Simulation summary

crystal; space group; system; functional; remark; result
unmodified β-Mo₂N(001) surface; -; "etch step *NH2 + *NH → *N + NH3(g) (NH3 forming from NH2 and a neighbouring NH; once the site has reacted with 3 HBr), 1.44 nm² surface cell"; rev-vdW-DF2//r²SCAN+rVV10; "not checked against measurements; its electronic state is in doubt; other bonds change too; r2SCAN+rVV10's magnetism here may be an artefact; the initial surface may have a lower form; the surface is metastable, as it has a lower form"; "activation energy Ea 1.76 eV; reverse barrier from the adsorbed products 1.48 eV"
a-GaZnO (Ga:Zn = 1:2); -; "Zn atom (bonded to 4 O; 1.77 Å from the defect) at an O vacancy (charge +2; the missing O was bonded to 3 Zn; nearest metals Zn at 1.8 Å, Zn at 1.9 Å, Ga at 3.0 Å, Ga at 3.1 Å and Ga at 3.2 Å)"; r2SCAN; "not checked against measurements; a learned potential made the glass; includes a lasting rearrangement of the glass; without the cell's charged background, about 0.2 eV higher per unit of positive charge; with the core hole its sign may differ"; "Zn 1s BE shift (initial state only) vs. mean Zn BE of the defect-free film 0.87 eV; Zn 1s binding energy shift in the initial-state approximation, relative to the same atom without the defect 0.96 eV"
AlN (aluminum nitride); -; Zn_Al–O_N complex, charge 0, atom: Zn with 3 N at 1.96 to 1.98 Å and 1 O at 2.25 Å, part of the defect; PBEsol ΔSCF on r²SCAN geometries; such values missed their lab check, which had only other elements; Zn 2p binding energy minus that of zinc substituting for aluminum in charge state -1 1.06 eV
zinc blende Si₀.₅Ge₀.₅; F4̄3m; Re_Si center, ordered alloy, +1 charge state, spin 1, nearly tetrahedral (Td) symmetry; r²SCAN on HSE06 geometries; -; "total spin population on the Ge atoms -0.04 electrons; total spin population on the Re atoms 1.74 electrons; total spin population on the Si atoms 0.29 electrons"
trimethylindium adsorbed on clean RuO₂(110); -; coverage 0.85 per nm², reacted: split into InC2H6 (on O) and CH3 (on O), 1 In-C bond opened; vdW-DF2; "the same calculation in r2SCAN+rVV10 missed its lab check; other products may be lower"; reaction energy for chemisorption from the gas, with reaction at the surface (negative = exothermic) -2.82 eV
Ge(110), H-capped at every top Ge atom, with Br in place of 6.6 H per nm²; -; 1.36 nm² surface cell; r²SCAN+rVV10; -; "⟨q_Bader⟩, added Br, CN_Ge = 1 -0.42 e; average Br–Ge distance for added Br with 1 bonded Ge neighbours 2.315 Å"
amorphous oxide with a metal composition of In:Ga:Zn = 2:3:1; -; "Ga atom (bonded to 4 O; 3.07 Å from the defect) at interstitial H (charge +1; as a hydroxyl; nearest metals Zn at 2.5 Å, In at 2.7 Å, Zn at 2.7 Å, In at 2.8 Å and Ga at 3.1 Å)"; r2SCAN; "such values missed their lab check; a learned potential made the glass; includes a lasting rearrangement of the glass"; "⁷¹Ga QCC (C_Q) -9.7 MHz; asymmetry parameter of the nuclear quadrupole interaction 0.87"
AB-type thermal ALD of CoSi (A = Co(acac)2, B = Si₂H₆) on the Co,Si-terminated CoSi(100) surface; -; doses: 10 Pa for 2 s then 100 Pa for 10 s, with 5 s purges, acac: acetylacetonate; a mean-field microkinetic model on rev-vdW-DF2 (worse than guessing on published processes); "this model missed its lab check; growth from the precursor alone may be false; the model has no sink for the precursor's carbon, so any that stays limits growth; no growth of CoSi, with solid SiO2 favoured; that may be false, as this functional puts deposition too far uphill"; "net GPC (Co, 100 °C) 0.0057 atoms/nm²; net GPC (Si, 100 °C) 0.011 atoms/nm²; net GPC (Co, 300 °C) 0.00 atoms/nm²; net GPC (Si, 300 °C) 0.0072 atoms/nm²"
4H-SiC; P63mc; Si on C's site next to Si on C's site, in its lowest form at each charge; HSE06; not checked against measurements; "relaxation volume ΔV_rel of the +1 charge state, Fermi energy at the valence band edge 28.6 Å^3; relaxation volume ΔV_rel of the +1 charge state, Fermi energy at the conduction band edge 29.0 Å^3; formation energy shift per percent of tensile biaxial (001) strain, q = +1, at EF = EV -678 meV/%; dE_f/dε for uniaxial stress ∥ [100] (ε > 0 in tension, q = +1, EF = E_VBM, min. over orientations) -331 meV/%; upper limit over orientations of the formation energy vs. tensile strain slope, uniaxial stress along [100], charge +1, Fermi energy at the valence band edge -143 meV/%"
amorphous oxide with a metal composition of In:Ga:Zn = 5:1:3; -; "In atom (bonded to 5 O; 2.93 Å from the defect) at interstitial H (charge +1; as a hydroxyl; nearest metals In at 2.6 Å, In at 2.6 Å, In at 2.7 Å, In at 2.7 Å and In at 2.8 Å)"; HSE06 on r²SCAN geometries; "such values missed their lab check, which had only other elements; a learned potential made the glass"; ¹¹⁵In NQCC (C_Q) 296 MHz
alpha-quartz SiO2; P3221; Ga on Si's site next to Ge on Si's site, charge +1, spin 1, about C1 symmetry, nucleus: O with 2 Si at 1.59 to 1.64 Å, 4.09 Å from the atom with the most spin; r²SCAN on HSE06 geometries; -; "e²qQ/h for ¹⁷O -4.06 MHz; net spin within the atom's Voronoi cell 0.110 electrons"
NH₂ on clean monoclinic ZrO₂(001); -; molecular adsorption, coverage 0.93 nm⁻²; HSE06-D3//r²SCAN+rVV10; "not checked against measurements; the surface is metastable, as it has a lower form"; ΔE_ads (negative means binding) -1.51 eV
GaP (gallium phosphide); -; Si_Ga–N_P complex, charge 0, spin 1/2, about Cs symmetry, nucleus: P with 4 Ga at 2.36 to 2.38 Å, 6.13 Å from the atom with the most spin, mean of 2 alike; r²SCAN on HSE06 geometries; probably depends on the cell's size; net spin within the atom's Voronoi cell 0.015 electrons
SiH₂I₂* → SiH₂I* + I* step on Si-terminated Mo₃Si(110) at a N(CH₃)₂ precoverage of 3.7 nm⁻²; -; surface cell area 1.35 nm²; RPBE//rev-vdW-DF2; "the layer rearranges into a higher form than its reference, and a lower one may exist; the search may have missed a lower arrangement of the layer; the reactant is unbound in this method, so this means little"; activation energy from the adsorbed reactant 0.13 eV
Hf (hafnium); P6₃/mmc; diffusion of interstitial chlorine, at the highest saddle for in-plane diffusion in (001), Cl coordinated by 6 Hf, host Hf displaced off lattice sites; r2SCAN; -; "shortest chlorine-hafnium distance 2.33 Å; Cl–vacancy distance (vacancy on the nearest ideal Hf site) 1.58 Å; Cl jump distance 1.54 Å"
H-terminated Si(100)-(2×1) with one H per dimer atom; -; reaction Si-H* + Zr(NEtMe)4 → Si-NEtMe* + ZrH(NEtMe)3 (ligand's swap with surface hydrogen), 1.18 nm² supercell; HSE06-D3(BJ)//r²SCAN+rVV10; "not checked against measurements; the saddle covers only part of the step"; overall energy barrier including desorption (largest rise from any state to a subsequent one) 1.37 eV